First-principles data

rubidium tin oxide (Rb2Sn2O3) in R-3m by GGA-PBE => density 4.39 g/cm³, energy above competing phases -64 meV/atom, cohesive energy 3.88 eV/atom